Ti3RhPt2 intermetallic (space group P4/mmm, #123) | PET-OMAD-S (machine-learned potential) | cell volume per atom 14.8 Å³/atom
magnesium ruthenium hydride Mg2RuH6 (space group Fm-3m, #225), (111) face, 11.4 Å slab | BLYP | electron affinity χ 1.82 eV
barium tantalum oxide BaTa6O16 (space group Amm2, #38), Ru_Ta defect (site 4 of 4), Ru doping level: 16.7% | r²SCAN+D3(BJ) (remark: doubtful: the moment doesn't fit the electron count, so bands are partly filled on this k-mesh) | net spin magnetisation per cell 1.4 μB | maximum site-projected spin moment 0.772 μB
ScCo (space group Pm-3m), (110) surface, 8.7 Å film | r²SCAN+rVV10 | theoretical band gap 0.00 eV; vs expt.: bulk ScCo (CsCl type, Pm-3m): band gap 0 eV (a metal, no gap)
CaZnSbH (space group R-3m) | TM (remark: doubtful: it includes the strain energy of another functional's geometry) | formation energy per atom -0.51 eV/atom
Zr2N2O(110) (space group C2/m, #12), 11.7 Å slab | DFT-HSE06 | valence band maximum below the vacuum level 5.50 eV
Hf2ZrIn3 intermetallic (space group Cmmm, #65), (010) face, 13.1 Å slab | DFT-HSE06 | theoretical band gap 0.00 eV
Nb4Si4Bi3Sb (space group I4mm) | PET-OMat-S (machine-learned potential) | formation energy per atom -0.23 eV/atom
Mn2Ga2AlIn intermetallic (space group Amm2, #38) | DFT-r2SCAN | density of electronic states g(E) within roughly 0.4 eV on either side of the Fermi level 0.486 states/eV per atom | spin polarization near the Fermi level -23.63 % | maximum site-projected spin moment 2.742 μB
A15 Ta3Au (space group Pm-3n) | rMGGAC | density of electronic states g(E) within roughly 0.4 eV on either side of the Fermi level 1.055 states/eV per atom
Al3PAsSb (space group C222_1, #20), Sn_Al defect (next to 2 P and 2 Sb), 1-in-12 replacement | DFT-HSE06 | theoretical largest energy gap near the Fermi level 1.362 eV | theoretical E_LUMO − E_HOMO 0.000 eV
TaVSe5 (space group Pmn21) | vdW-DF3-opt2 (remark: doubtful: it includes the strain energy of another functional's geometry) | mixing enthalpy with respect to Pmmn V2Se5 and Pmmn Ta2Se5 5.311 meV per atom
Rb2AsOF5(100) (space group I4mm, #107), 11.8 Å slab | r²SCAN+D3(BJ) | electron affinity χ 2.40 eV
cesium protactinium fluoride Cs2PaF7 (space group C2/c, #15), neutral H_i defect, 40 atoms per supercell, pure elements as reference | SevenNet-0 (machine-learned potential) | E_form 2.60 eV
Ta6Zn7 intermetallic (space group R-3m, #166), (10-11) face, 12.8 Å slab | r²SCAN+SOC | E_vac − E_F 4.08 eV
Ba2N (space group R-3m), (10-11) surface, 16.8 Å film | DFT-r2SCAN | density of electronic states g(E) within roughly 0.2 eV on either side of the Fermi level 0.479 states/eV per atom